Relaxed structures from a DFT study of the reaction MoO2Br2* → MoO2Br* + Br* on Mo(321) precovered with 10.8 H per nm²

They can include metastable forms and reference structures, such as a clean host or a free molecule. Learned potentials proposed many of the starting structures, and made any amorphous part.

A slab (H12Mo66), relaxed in rev-vdW-DF2 with the first 30 atoms held:
78
Lattice="9.9571 0 0 -1.9914 11.1768 0 0 0 25" pbc="T T F"
Mo 0 0 6
Mo 7.966 1.863 6
Mo 5.974 3.726 6
Mo 3.983 5.588 6
Mo 1.991 7.451 6
Mo 0 9.314 6
Mo 2.987 0.532 6.841
Mo 0.996 2.395 6.841
Mo 8.961 4.258 6.841
Mo 6.97 6.121 6.841
Mo 4.978 7.983 6.841
Mo 2.987 9.846 6.841
Mo 5.974 1.065 7.683
Mo 3.983 2.927 7.683
Mo 1.991 4.79 7.683
Mo 0 6.653 7.683
Mo 7.966 8.516 7.683
Mo 5.974 10.379 7.683
Mo 8.961 1.597 8.525
Mo 6.97 3.46 8.525
Mo 4.978 5.322 8.525
Mo 2.987 7.185 8.525
Mo 0.996 9.048 8.525
Mo -0.996 10.911 8.525
Mo 3.983 0.266 9.366
Mo 1.991 2.129 9.366
Mo 0 3.992 9.366
Mo 7.966 5.854 9.366
Mo 5.974 7.717 9.366
Mo 3.983 9.58 9.366
Mo 6.997 0.794 10.239
Mo 5.009 2.654 10.226
Mo 3.012 4.522 10.204
Mo 1.005 6.392 10.203
Mo -0.988 8.248 10.21
Mo 6.988 10.118 10.228
Mo 4.006 6.896 11.033
Mo 2.023 8.761 11.05
Mo 0.042 1.308 11.065
Mo 8.011 3.169 11.075
Mo 6.014 5.041 11.065
Mo 0.041 10.623 11.067
Mo 3.01 1.861 11.9
Mo 1.03 3.726 11.881
Mo -0.965 5.575 11.909
Mo 6.982 7.452 11.878
Mo 4.996 9.298 11.898
Mo 3.015 11.164 11.918
Mo 2.014 6.082 12.734
Mo 7.981 0.484 12.799
Mo 5.973 2.384 12.806
Mo 3.985 4.226 12.753
Mo 0.011 7.939 12.766
Mo 7.97 9.797 12.755
Mo 0.997 1.073 13.537
Mo 8.997 2.975 13.5
Mo 6.974 4.823 13.473
Mo 4.952 6.612 13.468
Mo 2.965 8.457 13.498
Mo 0.969 10.352 13.538
Mo 1.942 3.499 14.236
H 9.158 1.253 14.303
Mo 3.862 1.583 14.271
H 7.196 3.116 14.28
Mo -0.044 5.329 14.272
Mo 7.949 7.17 14.319
H 1.121 8.587 14.294
H -0.856 10.507 14.303
Mo 3.888 10.843 14.311
Mo 5.903 8.939 14.354
H 5.743 1.572 14.646
H 5.756 10.851 14.683
H 6.021 7.148 15.031
H 4.058 9.11 15.1
H 2.086 11.024 15.108
H 2.133 1.825 15.172
H 7.506 8.744 15.321
H -0.911 6.335 15.629
